Calculated properties

Calculations on an ordered alloy with Sb on 1 of 16 W sites in W (Im-3m) (neutral W15Sb cell of symmetry Pm-3m, in tension along [100], other stresses relaxed) with RPBE (remark: not checked against measurements; earlier instabilities weren't tested) yield a tensile σ_ideal (first true-stress peak) of 20.8 GPa, a nominal tensile strain at the stress maximum of 15 % and a change in ideal tensile strength relative to the pure host of -24.0 %. Calculations on a regular Si-Si bond with added 2 Cl near the interface of nitrided SiO2 on Si(001) (1.2 Å into the Si from interface 1) with HSE (remark: one site in one model; shallow levels aren't counted; the passivant doesn't stay bonded at the defect; the defect moves or rebonds away from this site) yield a stable charge state at the Si VBM of 0.00 e and a q at EF = E_CBM of Si of -2 e. With HSE06 on r²SCAN geometries, we obtain for a Zn atom (bonded to 5 O; 3.87 Å from the defect) at an O vacancy holding two H (charge 0; as two H on metals; the missing O was bonded to 2 In and 2 Zn; nearest metals In at 2.0 Å, Zn at 2.1 Å, Zn at 2.2 Å, In at 2.9 Å and Ga at 3.1 Å) in amorphous In-Ga-Zn oxide (In:Ga:Zn = 1:1:4) (remark: such values missed their lab check; a learned potential made the glass; the sign means little, as η is near 1) a ⁶⁷Zn quadrupole coupling C_Q (eQV_zz/h) of -29.5 MHz. Calculations on a C atom (in C8H25HfN4; bonded to 3 H and N; C-N 1.48 Å; one of 2 alike) of reacted Hf(NMe2)4 (turned into C8H25HfN4 (with H from the slab, on O)) on OH/NH-terminated β-Si3N4(0001) with 6.0 OH nm⁻² and 6.0 NH nm⁻² (adsorbate coverage of 0.67 per nm²) with HSE06 ΔSCF on r²SCAN+rVV10 geometries (remark: not checked against measurements; the surface is metastable, as it has a lower form; other products may be lower) yield a C 1s binding-energy shift relative to gas-phase Hf(NMe2)4 (C bonded to 3 H and N), averaged over 8 atoms of this kind of 0.53 eV. Calculations on Ru(cod)(CO)3 adsorbed on Ru(0001) precovered with 7.5 O per nm² (1.59 nm² cell, cod: 1,5-cyclooctadiene) with RPBE//rev-vdW-DF2 (remark: the same calculation in rev-vdW-DF2 missed its lab check on clean surfaces; a ligand is bound by another atom than usual) yield a binding energy to the surface (negative if bound) of -0.12 eV and an adsorption energy difference from the bare surface (positive if weaker) of 1.22 eV. With binary-encounter-Bethe (BEB) theory on G0W0 levels//ωB97X-D3(BJ), we obtain for gaseous RuO3F (name: fluorotrioxoruthenium) (remark: not checked against measurements) a σ_max (total electron-impact ionization) of 9.87 Å² and an electron kinetic energy at the ionisation cross-section peak (E_peak) of 103 eV. Calculations on an O atom (bonded to 3 Zn; to 1 Ga and 3 Zn without the defect; 3.31 Å from the defect) at interstitial H (charge -1; as a hydroxyl; nearest metals Ga at 2.3 Å, Zn at 2.6 Å, In at 2.7 Å, Ga at 2.8 Å and In at 2.8 Å) in amorphous 3:1:2 indium-gallium-zinc oxide with LAK on r²SCAN geometries (remark: such values missed their lab check; a learned potential made the glass; it may ionize in a larger cell; metals trap two of the electrons, and in HSE06 such forms are almost never as stable as charge +1) yield a ¹⁷O C_Q of -3.08 MHz. Calculations on a w-Al0.67Sc0.33N(0001) capacitor (Mo(110) electrodes, shorted, V = 0) (8 cation planes thick, ordered alloy with zigzag chains of the rarer cation, bcc Mo strained to fit the film, single domain, with Si in place of all the outermost cations at its top interface) with TASK on r²SCAN+rVV10 geometries (remark: not checked against measurements; an interface reacted; such voltages were far off in lab checks, mostly with the wrong sign) yield a built-in voltage Vbi (top minus bottom electron barrier, D = 0) of 0.31 V. With r²SCAN, we obtain for an O atom (bonded to 3 Ga at 1.83 to 2.22 Å) in In-Ga-O in the amorphous phase (In:Ga at. ratio 2:1) (defect-free quenched configuration #6) (remark: such values missed their lab check; a learned potential made the glass) a ¹⁷O C_Q of 5.20 MHz and an asymmetry parameter of the nuclear quadrupole interaction of 0.31. Calculations on gaseous Ni(CH3C(O)O)Cp with ωB97X-D3(BJ) yield a dipole moment of 0.40 D. Calculations on a Ga atom (bonded to 5 O; 3.66 Å from the defect) at interstitial H (charge +1; as a hydroxyl; nearest metals Zn at 2.4 Å, In at 2.7 Å, In at 2.8 Å, Zn at 2.9 Å and Ga at 3.2 Å) in amorphous 1:4:1 indium-gallium-zinc oxide with r²SCAN (remark: not checked against measurements; a learned potential made the glass; without the cell's charged background, about 0.2 eV higher per unit of positive charge; with the core hole its sign may differ) yield an initial-state Ga 1s binding energy relative to the average for gallium in the defect-free film of -0.63 eV and an initial-state Ga 1s core-level binding energy shift relative to the same atom in the defect-free structure of 0.06 eV. With GGA-PBEsol, we obtain for the band of the O-H stretch of hydrogen-bonded OH bonded to two Al and Hf (the lower in wavenumber of 2 such; one mode per cell) at the reacting site after the step O-H* + Hf(OMe)4 → O-Hf(OMe)3* + MeOH on α-Al2O3(0001) (hydroxylated, bridging OH: 15.3 nm⁻²) (lateral cell size 1.4 nm²) (remark: not checked against measurements; the product may have lower forms; rough, from few k-points) an infrared intensity per cell, sum of the two in-plane polarizations of 270 km/mol. With RPBE, we obtain for TaAl3 (I4/mmm) (D0₂₂, [101] uniaxial-stress tension (transverse and shear stresses zero)) (remark: not checked against measurements) a nominal tensile strain at the stress maximum of 15 %. With HSE, we obtain for H at an interstitial site in amorphous In-Ti oxide (In:Ti = 5:1 at. ratio) (site-averaged value) (remark: a learned potential made the glass; not checked against measurements; the RPA puts such levels lower in energy; single trapped electrons weren't searched, and may be lower in hybrids; some of its traps are shallow in r2SCAN, and may ionise in a larger cell) a (+/-) CTL below the CBM of -0.59 eV and an EC − ε(+1/-1) after any downhill hop in each charge state of -0.60 eV. Calculations on the reaction Si-O + CH3OH → Si-OCH3 + H-O of one molecule with one Si-O bond in phosphosilicate glass (PSG) with P:Si = 1:8 (Si32P4O74 model) (one typical bond, r = 1.62 Å, θ(Si–O–Si) = 131°, nearest neighbors of attacked Si: 4 O, of leaving O: 2 Si) with r²SCAN+rVV10 (remark: barely checked against measurements; the glass is a bond-switching model; probably about 0.2 eV too low, to judge by coupled cluster on molecules) yield an energy of the transition state with respect to the separated reactants (free molecule and glass) of 1.74 eV and a ΔE‡ relative to the molecule's lowest minimum beside the bond of 2.12 eV. Calculations on the recoil ejection of Hf from the surface of bare m-HfO2(-111) surface (1.31 nm² cell at 0 K, Hf with 6 Hf-O bonds to the surface lying 0.91 Å below the highest atom, kick at 50° from the outward normal and a random open azimuth) with r²SCAN molecular dynamics (remark: not checked against measurements; may be off, as the trajectory didn't conserve energy well; it probably has to squeeze past another atom) yield an Eth (Hf ejected as HfO2) of 36.9 eV.